1. CsRbSiTe2S (C2/m): r2SCAN+SOC spin splitting ΔEVB 0.00 meV, coefficient α of the SOC-induced valence-band spin splitting 0.00 eV Å, conduction-band spin splitting 0.00 meV, conduction-band spin-splitting coefficient α 0.00 eV Å
2. ZnAl2TeSe3 (P1, No. 1): r2SCAN+SOC spin splitting ΔEVB 0.00 meV, coefficient α of the SOC-induced valence-band spin splitting 0.07 eV Å, conduction-band spin splitting 0.00 meV, conduction-band spin-splitting coefficient α 0.09 eV Å
3. C17H18N2O (P2_1, No. 4): r2SCAN+SOC spin splitting ΔEVB 0.00 meV, conduction-band spin splitting 0.00 meV
4. Ag5VS4F2 (Amm2, No. 38): r2SCAN+SOC spin splitting ΔEVB 11 meV, conduction-band spin splitting 0.00 meV
5. Y2SiBr2 (P-3m1, No. 164): r2SCAN+SOC spin splitting ΔEVB 0.00 meV, coefficient α of the SOC-induced valence-band spin splitting 0.00 eV Å, conduction-band spin splitting 0.00 meV, conduction-band spin-splitting coefficient α 0.00 eV Å
6. SbP3O9 (C222_1, No. 20): r2SCAN+SOC spin splitting ΔEVB 5 meV, coefficient α of the SOC-induced valence-band spin splitting 0.11 eV Å, conduction-band spin splitting 33 meV
7. LaGaTeO6 (P-31c, No. 163): r2SCAN+SOC spin splitting ΔEVB 0.00 meV, coefficient α of the SOC-induced valence-band spin splitting 0.00 eV Å, conduction-band spin splitting 0.00 meV, conduction-band spin-splitting coefficient α 0.00 eV Å
8. Sb2XeF12 (P2_1, No. 4): r2SCAN+SOC spin splitting ΔEVB 21 meV, conduction-band spin splitting 0.00 meV